Computed values

| crystal | space group | case | theory | remark | result |
|---|---|---|---|---|---|
| Bi5PtSr8 | I-4 | neutral interstitial Pt, cell size N_atoms = 28 | HLE17 | - | average DOS within approximately ±0.4 eV of the Fermi level 0.260 states/eV per atom |
| Mg3NbCo8 | P3m1 | neutral Nb-on-Co antisite (site 4 of 4), 36-atom cell | r2SCAN+rVV10 | - | average DOS within approximately ±0.4 eV of the Fermi level 0.789 states/eV per atom; spin polarization P close to the Fermi level -48.32 %; net spin magnetization integrated over the cell 34.2 μ_B; largest local magnetic moment (spin contribution) 1.836 μ_B |
| Ir9FeV2 | P4/mmm | neutral Fe on the vanadium site, cell size N_atoms = 48 | BEEF-vdW | not the ground state | average DOS within approximately ±0.4 eV of the Fermi level 0.818 states/eV per atom; spin polarization P close to the Fermi level 6.56 %; net spin magnetization integrated over the cell 16.84 μ_B; largest local magnetic moment (spin contribution) 2.800 μ_B |
| WTa4C2N3 | P3m1 | vanadium-for-Ta substitution (site 2 of 4), site fraction 1/16 | DFT (PBEsol) | - | average DOS within approximately ±0.4 eV of the Fermi level 0.304 states/eV per atom |
| Al2Rh4FeMn | P4/mmm | - | TM | - | average DOS within approximately ±0.4 eV of the Fermi level 0.369 states/eV per atom; spin polarization P close to the Fermi level -0.74 %; largest local magnetic moment (spin contribution) 3.656 μ_B |
| Ru5Ni2Al7 | P4/mmm | - | HSE06 hybrid DFT | - | average DOS within approximately ±0.4 eV of the Fermi level 0.400 states/eV per atom; Hill shear modulus 119.4 GPa; aggregate Young's modulus Y (VRH) 299.8 GPa; elastic constant C11 350.5 GPa; elastic constant C12 136.2 GPa; elastic constant C13 124.4 GPa |
| FeNb2B2 | P4/mbm | - | r2SCAN meta-GGA | - | average DOS within approximately ±0.4 eV of the Fermi level 0.354 states/eV per atom; spin polarization P close to the Fermi level 6.82 %; largest local magnetic moment (spin contribution) 2.334 μ_B |
| Ga2Co2Y | I4/mmm | - | HSE06 hybrid DFT | - | average DOS within approximately ±0.4 eV of the Fermi level 0.354 states/eV per atom |
| ordered MoGe0.75Si1.25 | P4mm | Ta-for-Mo substitution (site 4 of 4), site fraction 1/16 | DFT-LDA | - | average DOS within approximately ±0.4 eV of the Fermi level 0.206 states/eV per atom |
| ordered Ga2Si0.75Ge0.25O | C2 | - | r2SCAN meta-GGA | - | average DOS within approximately ±0.4 eV of the Fermi level 0.089 states/eV per atom; energy of mixing ΔE_mix (reference states: Ga2SiO and Ga2GeO, both in space group I-42d) 0.345 meV per atom |
| TiGaCr3Se8 | R3m | - | DFT (PBEsol) | doubtful: the moment doesn't fit the electron count, so bands are partly filled on this k-mesh | average DOS within approximately ±0.4 eV of the Fermi level 0.268 states/eV per atom; spin polarization P close to the Fermi level 75.10 %; largest local magnetic moment (spin contribution) 2.752 μ_B |
| Pt4SrB | P6/mmm | neutral Pt vacancy (6-fold site), cell size N_atoms = 36 | BLYP | - | average DOS within approximately ±0.4 eV of the Fermi level 0.471 states/eV per atom |